Relaxed structures from a DFT study of Si on As's site at the perfect screw dislocation in GaAs (F-43m)

They can include metastable forms and reference structures, such as a clean host or a free molecule. Learned potentials proposed many of the starting structures, and made any amorphous part.

The defect in the dipole's cell (As287Ga288Si), relaxed in r2SCAN:
576
Lattice="21.2493 -19.6576 2.0034 20.655 19.6576 -2.0062 0 0 16.0337" pbc="T T T"
Ga 30.108 10.232 -0.971
As 27.776 9.465 -0.757
Ga 13.838 6.89 -0.676
As 13.843 9.342 -0.746
As 25.469 6.179 -0.565
Ga 16.155 10.179 -0.597
Ga 23.125 10.259 -0.57
As 16.153 12.633 -0.562
Ga 25.43 13.558 -0.596
As 18.511 6.123 -0.506
Ga 20.823 6.963 -0.488
As 20.811 9.419 -0.532
As 23.114 12.717 -0.51
Ga 18.461 13.475 -0.475
Ga 18.541 3.67 -0.36
As 18.439 15.929 -0.328
Ga 20.736 16.783 -0.299
Ga 40.726 0.399 0.022
As 20.661 19.233 -0.032
Ga 5.787 0.484 0.11
Ga 30.026 0.497 0.227
As 25.702 -3.655 0.384
Ga 14.12 -2.954 0.383
As 5.686 2.925 0.385
Ga 35.967 3.609 0.437
Ga 28.019 -2.804 0.453
As 33.677 2.726 0.619
Ga 8.001 3.699 0.62
As 11.851 -3.881 0.693
As 8.007 6.165 0.733
As 30.405 -6.941 0.834
Ga 11.81 -6.298 0.774
Ga 31.29 6.954 0.908
As 10.335 9.404 0.982
As 31.291 9.413 0.984
As 9.459 -6.969 1.119
Ga 10.327 6.944 1.063
Ga 32.716 -6.141 1.203
As 28.943 6.254 1.218
Ga 12.667 10.174 1.213
As 32.701 -3.67 1.285
As 12.725 2.786 1.331
Ga 28.962 3.829 1.294
Ga 26.618 10.278 1.29
As 15.017 6.091 1.374
Ga 24.306 6.995 1.447
As 17.324 9.377 1.424
As 24.298 9.453 1.418
As 26.616 12.741 1.361
Ga 14.98 13.452 1.428
Ga 7.039 -2.767 1.526
Ga 15.029 3.633 1.522
As 21.993 6.154 1.523
Ga 17.332 6.921 1.475
Ga 19.637 10.216 1.473
As 19.625 12.671 1.523
Ga 21.934 13.513 1.519
As 4.739 -3.639 1.582
Ga 35.023 -2.917 1.582
As 26.668 2.905 1.58
As 10.71 -0.567 1.66
As 19.712 2.85 1.681
Ga 22.016 3.697 1.667
As 21.899 15.967 1.678
As 34.883 -0.469 1.879
Ga 12.943 0.37 1.919
Ga 26.603 0.435 1.911
As 17.502 -0.452 2.024
As 24.334 -0.396 1.987
Ga 2.281 0.439 2.002
Ga 19.796 0.402 1.971
Ga 37.204 0.371 1.998
As 6.956 -0.331 2.094
As 20.005 -16.807 2.294
Ga 22.305 -15.953 2.308
As 22.197 -3.69 2.287
Ga 17.569 -2.904 2.276
Ga 24.501 -2.837 2.324
As 22.283 -13.498 2.446
As 19.922 -6.986 2.444
Ga 22.231 -6.144 2.446
As 15.268 -3.75 2.405
As 37.167 2.813 2.389
Ga 4.531 3.733 2.407
Ga 17.623 -12.743 2.494
Ga 24.593 -12.659 2.518
As 17.62 -10.283 2.546
As 24.593 -10.201 2.548
Ga 19.932 -9.444 2.494
Ga 15.278 -6.205 2.542
As 15.311 -13.582 2.596
As 26.912 -6.9 2.603
As 29.271 -3.619 2.601
Ga 10.61 -2.913 2.613
Ga 26.906 -9.355 2.679
As 9.173 3.015 2.722
Ga 32.484 3.635 2.732
Ga 12.966 -9.477 2.762
As 12.968 -7.026 2.775
Ga 29.244 -6.086 2.78
Ga 30.032 0.598 2.832
As 32.477 6.103 2.841
Ga 30.113 10.248 3.04
Ga 9.073 0.61 3.066
As 11.521 6.11 3.136
As 33.921 -7.036 3.2
Ga 8.289 -6.1 3.187
As 30.136 3.001 3.247
Ga 11.522 3.643 3.23
Ga 31.577 -2.906 3.346
Ga 13.84 6.918 3.337
Ga 27.785 7.01 3.275
As 13.832 9.377 3.269
As 27.784 9.466 3.269
As 8.313 -3.628 3.36
As 25.47 6.187 3.447
Ga 16.152 10.19 3.411
Ga 23.123 10.251 3.438
As 16.144 12.646 3.446
Ga 25.427 13.548 3.405
As 18.505 6.111 3.502
Ga 20.817 6.955 3.518
As 20.809 9.411 3.475
As 23.113 12.708 3.496
Ga 18.454 13.483 3.534
As 36.22 -3.752 3.564
Ga 3.543 -2.833 3.646
As 16.217 2.81 3.585
Ga 25.494 3.73 3.566
Ga 38.518 -2.905 3.693
As 23.188 2.888 3.689
Ga 18.529 3.655 3.65
As 18.425 15.939 3.684
Ga 20.725 16.79 3.715
As 38.452 -0.453 3.941
As 27.922 -0.326 3.88
As 3.385 -0.393 3.989
As 20.957 -0.423 4
Ga 16.262 0.371 3.968
Ga 23.234 0.437 3.974
Ga 33.895 0.357 4.038
Ga 40.743 0.4 3.998
As 20.635 19.24 3.992
As 13.934 -0.481 4.07
Ga 5.652 0.441 4.074
As 23.479 -16.77 4.288
Ga 18.82 -16.001 4.33
As 18.737 -3.725 4.294
Ga 21.037 -2.873 4.264
As 31.653 -0.56 4.293
Ga 18.76 -6.18 4.443
As 25.696 -3.635 4.389
Ga 14.076 -2.926 4.391
Ga 28 -2.761 4.44
As 5.707 2.91 4.395
As 18.8 -13.543 4.477
As 25.76 -13.471 4.529
Ga 21.11 -12.697 4.459
As 21.105 -10.239 4.5
Ga 23.419 -9.397 4.536
As 16.452 -7.02 4.531
As 23.412 -6.939 4.475
Ga 35.977 3.626 4.457
Ga 14.144 -12.763 4.644
Ga 16.456 -9.476 4.567
Ga 25.728 -6.094 4.564
As 33.676 2.777 4.642
Ga 28.073 -12.649 4.699
As 14.145 -10.31 4.716
As 28.076 -10.197 4.705
As 11.743 -3.661 4.679
Ga 7.995 3.836 4.68
As 30.412 -6.962 4.848
Ga 11.758 -6.147 4.775
As 7.986 6.258 4.757
Ga 30.402 -9.416 4.935
Ga 31.284 6.937 4.907
As 10.338 9.417 4.992
As 31.288 9.4 4.987
As 9.45 -6.945 5.136
Ga 10.332 6.96 5.07
Ga 32.765 -6.292 5.198
As 28.963 6.159 5.236
As 32.804 -3.878 5.277
Ga 28.969 3.689 5.342
Ga 12.665 10.188 5.253
Ga 26.605 10.289 5.297
As 12.719 2.735 5.369
As 15.012 6.071 5.378
As 17.324 9.373 5.427
As 24.293 9.448 5.428
As 26.599 12.742 5.373
Ga 7.06 -2.809 5.499
Ga 15.027 3.608 5.538
As 21.987 6.156 5.531
Ga 17.327 6.915 5.483
Ga 24.3 6.99 5.458
Ga 19.638 10.215 5.479
As 19.63 12.672 5.526
Ga 14.98 13.447 5.45
Ga 21.942 13.517 5.523
As 4.746 -3.655 5.581
Ga 35.074 -2.956 5.587
As 26.648 2.921 5.587
Ga 9.039 0.558 5.672
As 19.711 2.85 5.686
Ga 22.015 3.701 5.671
As 21.913 15.974 5.677
As 35.133 -0.507 5.927
Ga 19.778 0.4 5.95
Ga 26.749 0.478 5.862
As 17.496 -0.46 5.973
As 6.831 -0.388 6.024
As 24.44 -0.378 5.987
Ga 2.274 0.439 6.048
Ga 37.375 0.371 6.013
Ga 12.848 0.33 6.134
As 20.006 -16.809 6.297
Ga 22.306 -15.96 6.311
As 22.211 -3.68 6.303
Ga 17.559 -2.909 6.271
Ga 24.517 -2.822 6.341
As 15.26 -3.76 6.386
As 37.193 2.808 6.391
Ga 4.528 3.732 6.389
As 22.286 -13.503 6.453
Ga 17.627 -12.736 6.506
Ga 24.596 -12.661 6.527
Ga 19.935 -9.438 6.506
As 19.928 -6.98 6.457
Ga 15.275 -6.215 6.537
Ga 22.24 -6.137 6.458
As 15.315 -13.571 6.615
As 17.623 -10.277 6.56
As 24.589 -10.206 6.555
As 26.902 -6.924 6.606
As 29.227 -3.646 6.585
Ga 12.96 -9.483 6.736
Ga 26.907 -9.381 6.681
As 12.958 -7.027 6.722
As 9.168 2.871 6.654
Ga 29.223 -6.102 6.78
Ga 10.608 -3.014 6.826
Ga 32.435 3.634 6.782
As 31.646 -0.586 6.9
As 32.46 6.101 6.853
Ga 30.107 10.232 7.046
As 10.693 -0.588 7.083
As 11.506 6.103 7.138
Ga 8.268 -6.107 7.209
Ga 31.569 -3.01 7.167
Ga 11.477 3.642 7.205
Ga 27.778 7.016 7.248
As 33.911 -7.019 7.27
As 30.125 2.863 7.332
Ga 13.838 6.889 7.34
As 13.843 9.341 7.269
As 27.776 9.465 7.26
As 8.27 -3.649 7.401
Ga 16.156 10.177 7.418
Ga 23.125 10.259 7.447
Ga 25.43 13.559 7.422
As 18.511 6.123 7.512
As 25.469 6.179 7.452
Ga 20.822 6.963 7.529
As 20.811 9.419 7.485
As 16.154 12.631 7.453
As 23.114 12.717 7.507
Ga 18.462 13.474 7.54
As 36.214 -3.759 7.604
Ga 3.56 -2.825 7.646
As 16.241 2.816 7.601
Ga 25.49 3.722 7.601
Ga 38.511 -2.909 7.717
As 23.181 2.887 7.694
Ga 18.54 3.67 7.658
As 18.441 15.928 7.688
Ga 20.738 16.783 7.717
Ga 33.8 0.318 7.858
Ga 23.232 0.435 7.944
As 38.447 -0.462 8.016
As 3.486 -0.381 8.001
As 20.934 -0.418 7.992
As 27.791 -0.387 7.963
Ga 16.425 0.38 7.973
Ga 40.727 0.399 8.039
As 20.664 19.232 7.982
As 14.184 -0.503 8.057
Ga 5.788 0.485 8.127
As 23.472 -16.767 8.301
Ga 18.833 -15.992 8.338
As 18.722 -3.719 8.299
Ga 21.025 -2.869 8.268
Ga 30.004 0.55 8.337
Ga 18.75 -6.176 8.45
As 25.703 -3.653 8.402
Ga 14.12 -2.954 8.401
As 5.686 2.925 8.402
As 18.807 -13.538 8.484
As 25.763 -13.47 8.54
Ga 21.115 -12.697 8.465
As 21.107 -10.241 8.508
Ga 23.42 -9.4 8.545
As 16.439 -7.014 8.54
As 23.412 -6.945 8.485
Ga 28.02 -2.807 8.492
Ga 35.975 3.601 8.451
Ga 16.445 -9.474 8.577
Ga 25.727 -6.107 8.573
As 33.67 2.728 8.625
Ga 8.001 3.699 8.637
Ga 14.129 -12.752 8.656
Ga 28.069 -12.627 8.743
As 14.124 -10.286 8.724
As 28.076 -10.178 8.731
As 11.851 -3.881 8.71
Ga 11.81 -6.298 8.791
As 8.007 6.165 8.75
Ga 30.409 -9.404 8.948
As 30.404 -6.941 8.854
Ga 31.29 6.949 8.924
As 10.334 9.404 8.999
As 31.291 9.41 9.001
As 9.459 -6.969 9.136
Ga 10.327 6.944 9.08
Ga 32.712 -6.136 9.219
As 28.943 6.25 9.232
Ga 12.666 10.175 9.225
As 32.69 -3.654 9.321
As 12.725 2.786 9.348
Ga 28.961 3.826 9.308
Ga 26.617 10.279 9.307
As 15.017 6.091 9.391
As 17.324 9.378 9.441
As 24.297 9.453 9.435
As 26.615 12.742 9.378
Ga 14.981 13.45 9.443
Ga 7.039 -2.766 9.543
Ga 15.029 3.633 9.539
As 21.993 6.155 9.54
Ga 17.331 6.922 9.492
Ga 24.306 6.995 9.464
Ga 19.637 10.216 9.49
As 19.625 12.672 9.54
Ga 21.934 13.514 9.536
As 4.739 -3.638 9.599
Ga 35.028 -2.926 9.599
As 26.669 2.903 9.596
As 10.709 -0.567 9.677
As 19.712 2.851 9.698
Ga 22.017 3.698 9.684
As 21.899 15.967 9.695
As 34.885 -0.485 9.926
Ga 12.942 0.37 9.936
Ga 26.618 0.432 9.921
As 17.502 -0.452 10.042
As 24.345 -0.396 10
Ga 2.283 0.439 10.017
Ga 19.796 0.403 9.988
Ga 37.208 0.368 10.021
As 6.956 -0.33 10.111
As 20.005 -16.808 10.311
Ga 22.306 -15.953 10.325
As 22.198 -3.69 10.304
Ga 17.569 -2.905 10.293
Ga 24.501 -2.837 10.343
As 15.268 -3.751 10.422
As 37.164 2.81 10.409
Ga 4.531 3.733 10.423
As 22.282 -13.498 10.463
Ga 17.621 -12.747 10.511
Ga 24.593 -12.659 10.535
Ga 19.931 -9.446 10.511
As 19.921 -6.988 10.46
Ga 22.231 -6.144 10.463
As 15.307 -13.589 10.612
As 17.618 -10.287 10.563
As 24.593 -10.2 10.565
As 26.914 -6.899 10.622
Ga 15.278 -6.206 10.558
As 29.275 -3.615 10.628
Ga 10.609 -2.913 10.63
Ga 26.906 -9.354 10.697
As 9.173 3.015 10.739
Ga 12.965 -9.479 10.779
As 12.968 -7.028 10.792
Ga 29.245 -6.083 10.801
Ga 32.482 3.628 10.771
Ga 30.062 0.593 10.929
As 32.478 6.097 10.857
Ga 9.073 0.61 11.084
Ga 30.113 10.246 11.056
As 33.92 -7.035 11.213
Ga 8.288 -6.1 11.204
Ga 11.521 3.644 11.247
As 11.521 6.111 11.153
As 30.132 3.005 11.268
Ga 27.785 7.009 11.29
As 13.831 9.379 11.283
As 27.783 9.466 11.284
As 8.313 -3.628 11.378
Ga 31.577 -2.881 11.401
Ga 13.84 6.919 11.353
Ga 16.151 10.191 11.427
Ga 25.426 13.549 11.422
As 18.504 6.112 11.519
As 25.47 6.186 11.462
Ga 20.817 6.955 11.535
As 20.808 9.412 11.492
Ga 23.122 10.251 11.455
As 16.143 12.646 11.463
As 23.113 12.708 11.513
As 36.221 -3.757 11.582
As 16.217 2.811 11.602
Ga 25.496 3.729 11.584
Ga 18.453 13.484 11.551
Ga 38.519 -2.907 11.708
Ga 3.542 -2.833 11.662
As 23.189 2.887 11.705
Ga 18.529 3.656 11.667
As 18.424 15.939 11.701
Ga 20.723 16.79 11.731
As 27.922 -0.335 11.897
As 38.46 -0.456 11.958
As 3.385 -0.393 12.006
As 20.961 -0.423 12.015
Ga 16.262 0.371 11.985
Ga 23.241 0.437 11.987
Ga 40.747 0.4 12.012
As 20.635 19.239 12.009
As 13.934 -0.481 12.086
Ga 33.881 0.34 12.087
Ga 5.651 0.441 12.091
As 23.479 -16.77 12.305
Ga 18.818 -16.003 12.347
As 18.737 -3.726 12.311
Ga 21.037 -2.873 12.281
As 25.695 -3.636 12.406
Ga 14.076 -2.926 12.407
As 31.645 -0.562 12.403
As 5.707 2.91 12.412
As 18.798 -13.545 12.494
As 25.76 -13.471 12.546
Ga 21.109 -12.699 12.476
As 21.103 -10.241 12.517
As 16.452 -7.022 12.548
As 23.411 -6.94 12.491
Ga 18.76 -6.181 12.459
Ga 28.004 -2.774 12.477
Ga 35.973 3.623 12.481
Ga 16.455 -9.478 12.584
Ga 23.417 -9.399 12.552
Ga 25.726 -6.095 12.582
Ga 14.144 -12.767 12.663
Ga 28.073 -12.65 12.716
As 14.145 -10.312 12.732
As 28.075 -10.198 12.722
As 11.743 -3.662 12.696
As 33.675 2.769 12.675
Ga 7.994 3.836 12.697
Ga 11.758 -6.148 12.792
As 7.986 6.258 12.774
As 30.412 -6.963 12.867
Ga 31.286 6.935 12.927
Ga 30.4 -9.416 12.952
As 10.338 9.417 13.009
As 31.288 9.399 13.003
Ga 10.331 6.96 13.087
As 9.45 -6.946 13.153
Ga 32.766 -6.293 13.212
As 32.806 -3.89 13.305
As 28.963 6.162 13.252
Ga 12.665 10.187 13.27
Ga 26.605 10.288 13.313
As 12.718 2.736 13.386
Ga 28.969 3.695 13.374
As 15.011 6.073 13.395
As 17.323 9.374 13.444
As 24.293 9.448 13.444
As 26.599 12.741 13.389
Ga 7.059 -2.809 13.516
As 21.988 6.155 13.548
Ga 17.327 6.916 13.5
Ga 24.301 6.99 13.475
Ga 19.637 10.216 13.496
As 19.629 12.673 13.543
Ga 14.978 13.45 13.468
Ga 21.94 13.518 13.54
As 4.745 -3.655 13.599
Ga 35.071 -2.951 13.602
As 26.648 2.92 13.604
Ga 15.026 3.609 13.554
Ga 9.038 0.558 13.69
As 19.711 2.85 13.702
Ga 22.016 3.701 13.687
As 21.911 15.975 13.695
Ga 26.752 0.476 13.884
As 17.497 -0.46 13.988
As 35.141 -0.512 13.962
As 6.83 -0.388 14.041
As 24.441 -0.379 14.003
Ga 19.779 0.4 13.964
Ga 37.372 0.366 14.025
Ga 2.273 0.439 14.064
Ga 12.848 0.33 14.15
As 20.004 -16.81 14.315
Ga 22.304 -15.961 14.327
As 22.21 -3.68 14.32
Ga 17.559 -2.909 14.287
As 15.26 -3.76 14.402
Ga 24.516 -2.824 14.358
As 37.19 2.804 14.413
Ga 4.527 3.731 14.406
As 22.284 -13.505 14.469
Ga 17.625 -12.738 14.524
Ga 24.594 -12.662 14.544
Ga 19.935 -9.439 14.523
As 19.927 -6.981 14.474
Ga 22.239 -6.137 14.475
As 15.314 -13.573 14.634
As 17.622 -10.278 14.577
As 24.587 -10.208 14.572
As 26.899 -6.928 14.622
Ga 15.275 -6.215 14.553
As 29.243 -3.65 14.597
Ga 26.904 -9.383 14.698
As 12.958 -7.027 14.739
As 9.168 2.872 14.671
Ga 12.96 -9.484 14.753
Ga 29.217 -6.098 14.794
Ga 10.608 -3.014 14.843
Ga 32.43 3.633 14.821
Si 31.641 -0.588 14.908
As 32.46 6.102 14.873
As 10.693 -0.588 15.1
Ga 8.267 -6.107 15.225
Ga 31.587 -2.937 15.176
Ga 11.477 3.642 15.222
As 11.506 6.104 15.155
As 33.913 -7.023 15.285
Ga 27.778 7.016 15.267
As 8.27 -3.649 15.418
As 30.117 2.864 15.356
As 36.212 -3.758 15.621
As 16.241 2.817 15.618
Ga 25.49 3.721 15.619
Ga 38.507 -2.909 15.735
Ga 3.558 -2.825 15.663
As 23.18 2.887 15.711
Ga 33.703 0.29 15.863
As 38.449 -0.461 16.032
As 3.484 -0.381 16.019
As 20.934 -0.419 16.008
As 27.774 -0.381 15.994
Ga 16.426 0.38 15.989
Ga 23.232 0.435 15.96
As 14.185 -0.503 16.074
As 23.471 -16.767 16.317
As 18.722 -3.719 16.316
Ga 21.024 -2.869 16.284
Ga 18.828 -15.994 16.356
As 18.807 -13.539 16.502
Ga 21.114 -12.698 16.482
As 21.107 -10.242 16.525
As 23.41 -6.946 16.502
Ga 18.751 -6.176 16.467
As 25.762 -13.47 16.557
Ga 16.445 -9.473 16.594
Ga 23.419 -9.401 16.562
As 16.439 -7.014 16.557
Ga 25.725 -6.108 16.587
Ga 14.129 -12.75 16.676
As 14.124 -10.284 16.741
As 28.076 -10.179 16.747
Ga 28.069 -12.627 16.76
Ga 30.408 -9.402 16.964
